Calculated properties

amorphous mixed oxide of indium, gallium and zinc in the atomic proportions 1:4:1, O atom (bonded to 3 Ga at 1.83 to 1.99 Å), sample 7, generated by quenching, no defect introduced
functional: r2SCAN
remark: such values missed their lab check; a learned potential made the glass
¹⁷O quadrupole coupling C_Q (eQV_zz/h): -4.79 MHz
electric field gradient asymmetry parameter: 0.79

amorphous Ga2O3, O atom (bonded to 3 Ga; 3.09 Å from the defect) (the higher in coupling of 2 such) at interstitial H (charge -1; as a hydroxyl; nearest metals Ga at 2.4 Å, Ga at 2.5 Å, Ga at 2.7 Å, Ga at 2.9 Å and Ga at 3.2 Å)
functional: LAK on r2SCAN geometries
remark: such values missed their lab check; a learned potential made the glass; metals trap two of the electrons; includes a lasting rearrangement of the glass
¹⁷O quadrupole coupling C_Q (eQV_zz/h): 5.50 MHz